crystal	space group	system	theory	remark	isotropic ³¹P hyperfine coupling a [MHz]	axial ³¹P hyperfine coupling b (A∥ = a + 2b) [MHz]
zinc-blende gallium(III) phosphide	F-43m	nearest-neighbor Si_Ga–Si_Ga pair, charge +1, spin 1/2, about C2v symmetry, nucleus: P with 4 Ga at 2.34 to 2.36 Å, 5.9 Å from the atom with the most spin, mean of 2 alike	DD-PBE0 on HSE06 geometries	the isotropic part lacks core polarization	92.7	3.95